Computed values

Crystal	System	Theory	Remark	IR intensity per cell from the dynamic dipole normal to the surface [km/mol]
amorphous SiO2 surface carrying 4.1 × 10¹⁴ OH/cm²	band of the N-C stretch of CH3 bonded to N (mixed with the C-C stretch of CH3 bonded to C; the lower in wavenumber of 2 such; one mode per cell) at the reacting site before the step (O)2Hf(NEtMe)2* + H2O → (O)2Hf(NEtMe)(OH)* + HNEtMe (earlier: Hf(NEtMe)4 binds at O-H and loses NEtMe as HNEtMe, then the grafted group loses NEtMe as HNEtMe to another O-H), simulation cell of 1.5 nm²	DFT-PBEsol	not checked against measurements; one small patch, and a learned potential made the glass	18